Crystal	System	Theory	Remark	Result
interstitial F at the coincidence interface of B20 CoSi(001) with O-terminated α-quartz SiO2(0001)	one solute atom per 1.54 nm², matched at 8:7 surface cells, rotated by 0°, SiO2 strained by 2.9% and 1.8%	r²SCAN	not checked against measurements; an idealized interface, with no sites tried inside the SiO2; the partner has distorted; may not be fully relaxed; the host has moments that may be an artifact; the interface was relaxed in a higher electronic state; the conductor would break within itself first; the fracture surfaces are metastable; the bare oxygen-rich face may have a lower form	surface segregation energy of an interstitial solute from bulk CoSi onto the CoSi fracture surface (< 0 when bound) -7.18 eV
α-cristobalite SiO2(101) with 4.9 single silanols per nm²	band of the bend of OH bonded to Si (the 3rd highest in wavenumber of 3 such; 3 modes per cell) at the reacting site after the step O-H* + Si(nPr)(OMe)3 → O-Si(nPr)(OMe)2* + MeOH, 1.6 nm² cell	PBEsol	not checked against measurements; the product may have lower forms; rough, from few k-points	sum of the two in-plane components of the infrared intensity per cell 84 km/mol